We ran PET-OMAD-S (machine-learned potential) on ZnHgV2O7 (space group C2) and found that its excess enthalpy over a mechanical mixture of C2/m Zn₂V₂O₇ and C2/m Hg₂V₂O₇ is -2.960 meV/atom.